First-principles data

We ran rSCAN on Sr2Au [Fm-3m, No. 225] and found that its density of states within about 0.4 eV of the Fermi level is 0.950 states/eV per atom. We ran GGA-PBEsol on AgCu2 [Cmcm] and found that its density of states within about 0.4 eV of the Fermi level is 0.306 states/eV per atom. When MoNi3Cu2Pd2 [Pmm2, No. 25] (1/1 superlattice) is calculated with AM05, the theoretical band gap is 0.00 eV. When Be8CoIrAl2 [P-4m2] (1 + 1 superlattice) is calculated with M08-SO, the onset of strong absorption (10 per μm) is 3.252 eV, the reflectance at 589 nm is 34.43 %, the refractive index at 589 nm is 3.840, the extinction coefficient at 589 nm is 0.000, the refractive index at 193 nm is 3.278 and the extinction coefficient at 193 nm is 2.932. When NbMoAs4 [P2/m, No. 10] (1/1 superlattice) is calculated with GGA-PBEsol, the density of states within about 0.4 eV of the Fermi level is 0.360 states/eV per atom. We ran rVV10 on Fe3Pt4Ni [I4/mmm, No. 139] and found that its density of states within about 0.4 eV of the Fermi level is 0.912 states/eV per atom, its spin polarisation near the Fermi level is -42.21 %, its largest spin moment on one atom is 3.156 μB, its magnetocrystalline anisotropy (positive for an easy axis) is 0.843 meV/atom, its magnetocrystalline anisotropy per volume (positive for an easy axis) is 9.516 MJ/m³ and its orbital moment of the most magnetic element is 0.077 μB. We ran r²SCAN on chalcopyrite CuBSe2 [I-42d] and found that its median energy of the optical transitions is 5.031 eV. We ran DFT-LDA on Hf6CN [P312, No. 149] (remark: doubtful: it includes the strain energy of another functional's geometry) and found that its energy of formation is -0.79 eV/atom.